ordered PbSe0.8Te0.2 (001) (Immm), 10.9 Å thick film by PET-OMat-S (machine-learned potential) => surface energy γ 0.38 J/m^2
Bi2SO6 (001) (C2/c), 3.9 Å thick film by r²SCAN => ionisation energy 6.43 eV
ZrTaSi (P4/nmm), (100) surface, 3.8 Å film by HISS (remark: doubtful: it includes the strain energy of another functional's geometry) => surface energy γ 2.65 J/m^2
Al3Ga2P3Sb2 (010) (Imm2), 10.1 Å thick film by GGA-PBEsol => electron affinity 4.54 eV
Nb4WSi3 (I4/mcm), (101) surface, 11.2 Å film by HSE => calculated bandgap 0.00 eV
Ti3Pd2 (P4/mmm), (110) surface, 6.0 Å film by r²SCAN => net spin moment 0.53 μ_B/atom
TiPo (11-20) (P63/mmc), 3.7 Å thick film by HSE => N(E) within ~0.4 eV of EF 0.885 states/eV per atom
PtTe (R-3m) by r²SCAN+rVV10 => N(E) within ~0.4 eV of EF 0.442 states/eV per atom
Cu4W (Pm), neutral O at an interstitial site, simulation box of 30 atoms by r²SCAN+D3(BJ)-ATM => N(E) within ~0.4 eV of EF 0.476 states/eV per atom
CuCaAs (P-6m2) by DFT-LDA => N(E) within ~0.4 eV of EF 0.239 states/eV per atom
Ag3CuSc4O8 (R-3m) by HSE => mass per unit volume 5.274 g/cm3, average nearest-neighbor distance 2.037 Å, lattice parameter along the a axis 6.454 Å, c lattice constant 18.20 Å, avg. distance from Cu to its 2 NNs 1.898 Å, avg. distance from Ag to its 2 NNs 2.053 Å
Be2SiGePSbAs2 (P1) by MACE-MPA-0 (machine-learned potential) => E_f -0.13 eV/atom
Al3B5N5P3 (P1) by HSE06+D3 => lattice parameter along the a axis 22.95 Å, b lattice parameter 3.006 Å, c lattice constant 5.056 Å
Hg3ZnSe2Te2 (Pm), S substituting for Te (next to 4 Hg), 1 in 8 by GGA-PBEsol => calculated occupied-unoccupied gap 0.000 eV
Cu2WTi3 (P4/mmm) by PET-MAD-S 1.6 (machine-learned potential) => Hill-averaged shear modulus GH 36.92 GPa, Hill-averaged Young's modulus 101.5 GPa, single-crystal elastic constant C11 164.7 GPa, single-crystal elastic constant C12 137.6 GPa, single-crystal elastic constant C13 117.6 GPa, single-crystal elastic constant C33 150.1 GPa
stannite Cu2HgGeTe4 (I-42m), (100) surface, 12.3 Å film by SevenNet-l3i5 (machine-learned potential) => surface energy γ 0.34 J/m^2
Zn3Cd3S2Se4 (Pm) by r²SCAN => avg. distance from Se to its 4 NNs 2.560 Å
In5N2As2Sb (11-20) (R3m), 6.0 Å thick film by r²SCAN => electron affinity 4.53 eV
Sc3Te4 (Cmmm) by r²SCAN => lattice parameter along the a axis 8.367 Å, b lattice parameter 11.56 Å, c lattice constant 4.132 Å
Pu (010) (Fddd), 6.9 Å thick film by optB86b-vdW => N(E) within ~0.2 eV of EF 3.100 states/eV per atom
SrNaBO3 (P21/c), neutral Sr vacancy defect, relative to the pure elements, supercell of 48 atoms by GGA-PBEsol => defect formation energy 8.20 eV
LaOH (11-20) (R-3m), 6.0 Å thick film by HSE => calculated bandgap 3.31 eV
VInO4-I, substitutional Mn impurity at the In site (site 2 of 2), 1 in every 4 substituted by RS-DDH => calculated occupied-unoccupied gap 3.335 eV, net spin magnetic moment per cell 4 Bohr magnetons, maximum local spin moment 3.520 Bohr magnetons
RuTaBa2O6 (P4/mmm), neutral H at an interstitial site, relative to the pure elements, supercell of 30 atoms by HSE (remark: doubtful: it includes the strain energy of another functional's geometry) => defect formation energy 0.22 eV
Mo2VC2 (11-20) (R-3m), 5.9 Å thick film by PET-OMat-S (machine-learned potential) => surface energy γ 2.78 J/m^2
Sn2S3, neutral S vacancy (4-fold site) in a sheet, 30-atom cell by HISS => calculated largest spacing between adjacent energy levels near the Fermi level 1.293 eV, calculated occupied-unoccupied gap 1.293 eV
Bi4AgPd3Sr2 (P-4m2) by r²SCAN+D3(BJ)-ATM+SOC => N(E) within ~0.4 eV of EF 0.421 states/eV per atom
NbVO4 (C2/m) by GGA-PBEsol => speed of sound (longitudinal, polycrystalline) 7.461 km/s, polycrystalline shear wave velocity 3.560 km/s, Debye temperature ΘD from the average sound velocity 514.9 K
Hf3Lu4O12 (100) (P-1), 12.0 Å thick film by HSE => calculated minimum direct band gap 5.067 eV
HfRb4Te4 (I-42m), substitutional P impurity at the Te site, 1 in every 16 substituted by MACE-MPA-0 (machine-learned potential) => substitution energy 1.95 eV
NiPdCo3 (R3m), substitutional Fe impurity at the Co site (next to 9 Co and 3 Ni), 16.7% Fe doping by rev-vdW-DF2 => N(E) within ~0.4 eV of EF 1.153 states/eV per atom, spin polarization near EF -56.43 %, maximum local spin moment 2.511 Bohr magnetons
MnP-type RhSb (001), 9.5 Å thick film by r²SCAN => N(E) within ~0.2 eV of EF 0.394 states/eV per atom